DFT results

Calculations on cubic Ru2CuAl (Fm-3m, no. 225) with r²SCAN yield a wavenumber of the lowest-lying optical phonon at the Brillouin zone centre (negative if imaginary) of 155.8 1/cm. Calculations on Li3BiSe3S (Cm) with BEEF-vdW yield an average volume per atom of 25.6 Å^3/atom. With HSE06, we obtain for cubic CoMg (Pm-3m, no. 221) a calculated band gap of 0.00 eV. Calculations on rhombohedral Ba3Sc4O9 (R-3, no. 148) with MACE-MPA-0+D3(BJ) (machine-learned potential) yield a Hill-averaged shear modulus G_H of 66.28 GPa, a VRH Young's modulus of 169.1 GPa, a Poisson's ratio (Voigt–Reuss–Hill average) of 0.275, a longitudinal sound speed in the polycrystalline material of 6.378 km s⁻¹, a polycrystalline transverse sound velocity of 3.551 km s⁻¹ and a θ_D^el of 482.5 K.